Calculated properties

SiCl(ads) + H(ads) → HCl(ads) + Si(ads) on Si-terminated Mo3Si(110) by optB88-vdW//rev-vdW-DF2 (remark: not checked against measurements) => reaction energy with each species adsorbed separately 0.76 eV
SiI3N(CH3)2 adsorbed on Si-terminated C49-TiSi2(021) (axes a < c < b) by r²SCAN+rVV10//rev-vdW-DF2 (remark: the same calculation in rev-vdW-DF2 missed its lab check on binding energies; some starts fell apart, so it may be short-lived) => adsorption free energy in the harmonic approximation at 200 °C and 10 Pa 0.69 eV, adsorption free energy in the harmonic approximation at 300 °C and 10 Pa 0.99 eV, adsorption free energy in the harmonic approximation at 400 °C and 10 Pa 1.28 eV
Si at the Mo/β-Si3N4 coincidence phase boundary, (110) plane of Mo against (0001) plane of β-Si3N4, Γ = 1/1.05 atoms/nm², 15:2 interface supercell, twisted by 19.5°, Si3N4 lattice strained 3.6% and 1.5% by RPBE (remark: the same calculation in r2SCAN missed its lab check; an idealized interface, with no sites tried inside the Si3N4; the fracture surfaces are metastable; includes a transfer of charge that parted faces wouldn't have) => Rice-Wang change in work of separation per solute atom, solute on the Si3N4 fracture surface (negative if embrittling) 0.12 eV
Ne + Sr system (two neutral atoms in free space), zero of energy at infinitely separated atoms, lowest electronic state obtained by scalar-relativistic r²SCAN (remark: not checked against measurements) => interaction energy at a separation of 1.8 Å 3.082 eV, interaction energy at a separation of 2 Å 1.393 eV, interaction energy at a separation of 2.2 Å 0.674 eV, interaction energy at a separation of 2.4 Å 0.371 eV, interaction energy at a separation of 2.6 Å 0.235 eV, interaction energy at a separation of 2.8 Å 0.164 eV
perovskite modification of LaAlO3, (001) film at +2% biaxial strain, space group Imma, pseudocubic axes a ≤ b by DFT (PBEsol) (remark: not checked against measurements) => lattice parameter a 3.855 Å, cell length b 3.855 Å, c 3.718 Å, unit-cell volume per formula unit (V/Z) 55.25 Å^3, average M–X–M angle between connected octahedra 166.7 degrees
pristine (-111) facet of m-ZrO2, C atom (bonded to 3 H and N; one of 4 alike) of intact adsorbed SiMe2(NMe2)2, coverage = 0.75/nm2 by HSE06 ΔSCF on r²SCAN+rVV10 geometries (remark: not checked against measurements) => change in C 1s binding energy from that of C bonded to one N and 3 H in bis(dimethylamino)dimethylsilane vapour -0.06 eV
aqueous conversion of [Hf(C3H2O4)(OH)3(H2O)]⁻ (distorted octahedral, singlet, ligand bound by 2 carboxyl O) to [Hf(C3H2O4)(OH)3(H2O)2]⁻ (octahedral, singlet, ligand bound by 1 carboxyl O), balanced by liquid water; ligand, in any protonation state: malonate by LC-ωPBE-D3(BJ)/SMD//B3LYP-D4 with no outer waters (remark: not checked against measurements) => standard ΔG at 25 °C 22.9 kJ/mol
gas-phase dissociative ionization e⁻ + Hf(OiPr)3 → Hf(OiPr)2⁺ + OiPr + 2 e⁻ by ωB97M-V//ωB97X-D3(BJ) (remark: not checked against measurements) => reaction threshold energy from thermochemistry at 0 K 10.94 eV